r2SCAN+U predicts that Mg₄FeO₅ (magnesium iron oxide) (space group P1̄) has a hole mass (along a) of 13 m_e and a hole mass (along b) of 28 m_e. DFT-r2SCAN predicts that Er₂Al intermetallic (space group Pnma) has a volume of 25.3 Å³ per atom.